Simulation summary

DFT (r2SCAN) predicts that Cu₂Gd (Imma) has a site magnetic moment (max.) of 7.12 Bohr magnetons, a magnetization of 0.00 T, an unsigned degree of spin polarisation at EF of 0.00 % and a magnetic energy difference ΔE = E_other − EFM (lowest-energy other order) of -7 meV per magnetic atom. Meep, on r2SCAN+U with the gap of HSE06 predicts that Ca₄CoO₆ (R3̄c) has an ER of the wire-grid polarizer (WGP) at 248 nm of 11.0 dB and a pass-axis transmittance of the wire grid at 248 nm of 56 %.